First-principles data

neutral Ru atom interacting with a neutral Tl atom in vacuum, lowest electronic state found, relative to the separate atoms / scalar-relativistic r2SCAN (remark: not checked against measurements) / pair potential V(r) at r = 0.4 Å 8028.9 eV / pair potential V(r) at r = 0.45 Å 5598.0 eV / pair potential V(r) at r = 0.5 Å 4014.9 eV / pair potential V(r) at r = 0.6 Å 2217.8 eV / pair potential V(r) at r = 0.7 Å 1284.2 eV / pair potential V(r) at r = 0.8 Å 756.5 eV
aqueous-phase scission of the Si–Si bond in SiH$_3$-SiH$_3$ (a molecular model of silicon) by NH$_3$, 3 further explicit waters, etchant at 1 mol/L, direct path with no adduct / ωB97M-V/SMD//B3LYP-D4 (remark: this method missed its lab check; no saddle was found, so a constrained structure stands in for it) / Gibbs free energy of the first transition state (Si-N bond formation and Si-Si bond cleavage) relative to the separated reactants at 25 °C 138.0 kJ mol⁻¹
Ti-substituted Hf$_{0.5}$Zr$_{0.5}$O$_2$ (monoclinic, P21/c) with a Ti cation fraction of 3.12%, stress-free, one quasi-random Zr16Hf15TiO64 cell / DFT-HSE06 (remark: not checked against measurements) / mean optical dielectric constant 4.44
Si(OEt)4 adsorbed on 4H-SiC(0001), with one H on each top Si atom, coverage 0.64 per nm², intact / ωB97M-V//r2SCAN+rVV10 (remark: not checked against measurements) / E$_{ads}$ (negative for stable adsorption) -0.69 eV
heavily boron-doped Si$_3$Ge (P-4m2) with 12.5% germanium-site substitution (1.5×10²¹ cm⁻³), ordered alloy, periodic array of neutral dopants, at the undoped r2SCAN lattice, no spin-orbit coupling / TASK on r2SCAN geometries (remark: the same calculation in HSE06 missed its lab check) / hole optical effective mass 0.346 m_e / ħω_p 2.45 eV
the gas-phase reaction CoH(CO)4 → CoH(CO)3 + CO / CCSD(T)//PBE0-D3(BJ) (remark: a large T1 diagnostic) / ΔH$_{diss}$(298 K) of the bond 159.7 kJ mol⁻¹
aqueous [Cu(C5H5N)(H2O)2]⁺, distorted T-shaped, singlet, ligand bound by 1 ring N; ligand, in any protonation state: pyridine / B3LYP-D4/C-PCM with no outer waters / O-H bond distance (most positive H) 0.971 Å / zero-point energy 364.2 kJ mol⁻¹ / CN_Cu 3
Cu(110) with one Cu atom 1.2 Å below the surface replaced by Ag / rev-vdW-DF2 / height of Ag relative to the top atomic plane of the clean surface -0.94 Å / off-center displacement of Ag 0.22 Å / minimum Ag–Cu interatomic distance 2.58 Å / AIM atomic charge q_Ag -0.17 e / largest atomic displacement in the host lattice 0.19 Å
gas-phase GeCl$_2$(NH$_2$)$_2$ fragmenting into GeCl(NH$_2$)$_2$ and atomic chlorine / PBE0-D3(BJ)//ωB97X-D3(BJ) (remark: not checked against measurements) / 0 K bond dissociation energy 4.05 eV
gaseous SeMe(OMe) / PBE0-D3(BJ) / interatomic distance between the central selenium atom and the carbon atom of the ligand 1.934 Å / interatomic distance between the central selenium atom and the oxygen atom of the ligand 1.797 Å / IAO atomic charge at the Se center 0.42 e / Bader partial charge on the Se centre 0.58 e
pair of scandium atoms replacing gallium at the 180-degree domain wall on (21$\bar{3}$0) in wurtzite GaN, an IDB* with a kink every 2½ cells, whose step moves those kinks, charge 0, defect at (0.333, 0.667, 0) and (-0.667, -0.333, 0) of the non-polar parent's cell, one defect per 87 Å² of wall / r2SCAN+rVV10 (remark: not checked against measurements) / defect–domain-wall binding energy (positive = attractive) 0.119 eV / abs(E$_{domain}$ 1 − E$_{domain}$ 2) of the defect 0.000 eV
amorphous Ga-Zn oxide (Ga:Zn = 1:2), Zn atom (bonded to 4 O at 1.88 to 2.24 Å), defect-free, quenched sample 1 / HSE06 on r2SCAN geometries (remark: such values missed their lab check; a learned potential made the glass) / ⁶⁷Zn quadrupole coupling constant (C_Q) 31.8 MHz
Hf(OH)$_2$⁻ + OH channel of dissociative attachment to Hf(OH)$_3$ in the gas phase / B2GP-PLYP-D3(BJ)//ωB97X-D3(BJ) (remark: not checked against measurements) / thermodynamic energy threshold E$_{thr}$ at 0 K 5.31 eV
gaseous SiFBr2⁺, singlet, cation of: dibromofluorosilyl radical / ωB97X-D3(BJ) / Si-F internuclear distance 1.545 Å / distance from the silicon centre to a ligand bromine atom 2.087 Å / ∠Br–Si–Br 125 ° / ∠Br–Si–F 117 °
gas-phase dissociative electron attachment e⁻ + AlH2(iBu) → AlH2 + iBu⁻ / CCSD(T)//ωB97X-D3(BJ) (remark: not checked against measurements) / thermodynamic energy threshold E$_{thr}$ at 0 K 3.23 eV
InN (indium nitride) [#186], basal 90° Shockley partial, Burgers vector 1/3⟨1-100⟩, line along ⟨11-20⟩, glide plane (0001), lowest core structure found, dipole array with cores 12 Å apart / DFT-r2SCAN (remark: not checked against measurements; the cell has little or no gap, so it may not be converged) / most acute bond angle at the indium core 69 ° / upper limit of the bond-angle range at the In core 147 °
AlH$_2$(hexafluoroacetylacetonate) adsorbed on Ru(0001), hfac: hexafluoroacetylacetonate / rev-vdW-DF2 (remark: some starts fell apart, so it may be short-lived) / longest O–C bond in the adsorbed species 1.42 Å / maximum C–C bond distance in the adsorbate 1.52 Å / longest C–F bond in the adsorbed species 1.38 Å
gaseous In(dmae), dmae: 2-dimethylaminoethoxo / PBE0-D3(BJ) / dipole moment 3.86 D / highest occupied molecular orbital eigenvalue, ε$_{HOMO}$ -5.87 eV / theoretical HOMO-LUMO energy gap 4.90 eV / ZPE 376.9 kJ mol⁻¹ / molar entropy under standard conditions of pressure, 298 K 394 J/(mol K) / harmonic vibrational frequency of the most intense IR band 2991 1/cm
single Pd adatom on suspended graphene with a 555-777 divacancy (3 pentagons, 3 heptagons) / rev-vdW-DF2 on r2SCAN+rVV10 geometries (remark: not checked against measurements) / activation energy for penetration of the sheet from the site where it lands 4.77 eV
electron-induced dipolar dissociation of gaseous IrOBr into Br⁻ and IrO⁺ / PBE0-D3(BJ)//ωB97X-D3(BJ) (remark: not checked against measurements) / thermodynamic energy threshold E$_{thr}$ at 0 K 9.44 eV
carbon dangling bond with three silicon back bonds near the interface between SiO$_2$ and the polar surfaces of 4H-SiC, 0.8 Å into the 4H-SiC from interface 2, the C face, (000-1), of 4H-SiC against SiO2, total charge 0, reaction: C-H → bare C + H in a nearby bond / DFT-r2SCAN (remark: one path at one site in one model; the same calculation in HSE06 missed its lab check) / E$_a$ (forward) 3.57 eV / reverse activation energy 0.13 eV / reaction energy ΔE$_r$ (E$_{FS}$ − E$_{IS}$) 3.43 eV
gaseous Ge(dmp)2, dmp: 3-dimethylaminopropyl / PBE0-D3(BJ) / interatomic distance between the central germanium atom and the carbon atom of the ligand 2.045 Å / shortest Ge-N bond length (center to ligand) 2.430 Å / maximum centre–ligand Ge–N bond distance 2.488 Å / IAO atomic charge at the Ge center 0.25 e / Bader partial charge on the Ge centre 0.81 e
a-In-Ga-O (cation ratio In:Ga = 1:5), Ga atom (bonded to 4 O at 1.82 to 1.87 Å) (the lower in coupling of 2 such), defect-free, quenched sample 1 / HSE06 on r2SCAN geometries (remark: such values missed their lab check; a learned potential made the glass) / ⁷¹Ga quadrupolar coupling constant C_Q -14.6 MHz
product complex of the gas-phase protolysis Rh(Me-amd)(CO)2 + HI → RhI(CO)2 + HMe-amd, singlet; HMe-amd: N,N'-dimethylacetamidine, Me-amd: N,N'-dimethylacetamidinate / ωB97X-D3(BJ) / entropy relative to the separated reactants at 298 K and 1 bar -138.5 J/(mol K) / Hirshfeld charge of the first reactant fragment 0.23 e
a 5-atom Bi cluster on Si(100)-(2×1), with one H on each dimer atom, lowest form found, unreacted with the surface / r2SCAN+rVV10 (remark: this method missed its lab check; rests on an intact structure that is metastable against reacting with the surface) / E$_b$ = [n E$_{adatom}$/slab − E$_{cluster}$/slab − (n − 1) E$_{slab}$]/n 1.71 eV / E_(N−1) + E$_1$ − E$_N$ (adsorbed clusters and isolated adatom) 1.30 eV / splitting energy into 3-atom + 2-atom adsorbed clusters 2.43 eV
the gas-phase dissociation AsHMe2⁺ → AsHMe + CH3⁺ / ωB97M-V//ωB97X-D3(BJ) (remark: not checked against measurements) / reaction energy for dissociation at 0 K 4.05 eV
SiH3CH3 adsorbed on Si-terminated IrSi(011) (axes b < a < c) / detailed balance with unit sticking on r2SCAN+rVV10//rev-vdW-DF2 (remark: the same calculation in rev-vdW-DF2 missed its lab check on binding energies) / desorption rate constant at 200 °C, log10(k/s⁻¹) 10.4 / desorption rate constant at 300 °C, log10(k/s⁻¹) 11.2 / desorption rate constant at 400 °C, log10(k/s⁻¹) 11.7
neutral Ni atom interacting with a neutral Lu atom in vacuum, lowest electronic state found, positive if the Lu end is positive / scalar-relativistic r2SCAN / dipole at 0.3 Å internuclear separation -0.67 D / dipole at 0.35 Å internuclear separation 0.03 D / dipole at 0.4 Å internuclear separation -0.50 D / dipole at 0.45 Å internuclear separation 1.07 D / dipole at 0.5 Å internuclear separation 0.83 D / dipole at 0.6 Å internuclear separation 3.11 D
bixbyite In2O3 [Ia-3], vacancy of O, charge +1, spin 1/2, about C1 symmetry, nucleus: In with 6 O at 2.13 to 2.22 Å, 6.74 Å from the atom with the most spin / DD-PBE0 on HSE06 geometries (remark: probably depends on the cell's size) / quadrupolar coupling constant C$_Q$ of ¹¹⁵In -118 MHz / integrated spin magnetization in the atom's Voronoi volume 0.008 electrons
non-crystalline In–Ga–Zn oxide with [In]:[Ga]:[Zn] = 1:3:6, O atom (neighbours Ga at 1.93 Å (which has 4 O), Zn at 1.96 Å (3 O), Zn at 1.97 Å (4 O), In at 2.25 Å (6 O); 2.26 Å from the defect) at an O vacancy (charge 0; the missing O was bonded to 2 In, 1 Ga and 1 Zn; nearest metals Zn at 1.8 Å, In at 1.8 Å, Ga at 2.3 Å, In at 2.6 Å and Zn at 3.3 Å) / LAK on r2SCAN geometries (remark: such values missed their lab check; a learned potential made the glass; it may ionize in a larger cell; the sign means little, as η is near 1) / C_Q (e²qQ/h) of ¹⁷O -1.78 MHz / asymmetry parameter of the nuclear quadrupole interaction 0.89
one Ti atom on free-standing single-layer 1H-MoS$_2$ with 2 S vacancies at nearest separation across the two faces, at +4% (tensile) biaxial strain, where it lands / r2SCAN+rVV10 / Bader effective charge of Ti, positive for electron loss 1.13 e / Hirshfeld spin population of Ti, N↑ − N↓ 0.00 μB / total spin magnetic moment 0 μB / shortest Ti–Mo interatomic distance 2.56 Å
gaseous Rh(Me-amd)(C2H4)2, Me-amd: N,N'-dimethylacetamidinato / PBE0-D3(BJ) / interatomic distance between the central rhodium atom and the nitrogen atom of the ligand 2.068 Å / shortest Rh-C bond length (center to ligand) 2.105 Å / maximum centre–ligand Rh–C bond distance 2.109 Å / IAO atomic charge at the Rh center 0.65 e / Bader partial charge on the Rh centre 0.64 e